DFT results

1. SiH3Cl* → SiH3* + Cl* on F-precovered, Si-terminated tetragonal WSi2(112) (16.9 F/nm²), 1.24 nm² cell: rev-vdW-DF2 (remark: the layer has a lower arrangement that the search missed; the surface itself rearranges; the layer rearranges into a higher form than its reference, and a lower one may exist; may include a further rebuilding of the surface) d(Si–Cl) at the transition state for the bond being cleaved 2.40 Å, magnitude of the imaginary vibrational wavenumber at the saddle point, slab kept rigid 206 cm⁻¹, q_Bader(ads) at the TS -0.03 e, zero-point energy correction to the forward activation energy -0.02 eV